DFT results

r²SCAN gives P at the Si position neighboring La at the Zr position in zircon (ZrSiO₄) (charge 0) a net atomic charge from Bader analysis for one Zr atom 4.5 Å from the center of the defect of 2.75 e, a 2-atom average of the O net atomic charge (Bader) at 4.5 Å from the defect center of -1.48 e and a net atomic charge from Bader analysis for one Si atom 4.6 Å from the center of the defect of 3.19 e.
r²SCAN predicts that an interstitial Zr atom in amorphous hydrogenated silicon carbonitride, a-SiCN:H, containing 39 at.% H (charge 0, mean over cells) (remark: the glass is a bond-switching model) has a Bader charge of Zr at the migration saddle point of 2.08 e, a M_tot (migration transition state) of 0.0 Bohr magnetons, a shortest interatomic distance to Zr at the migration transition state of 1.84 Å and a glass strain energy at the top of the migration barrier of 11.34 eV.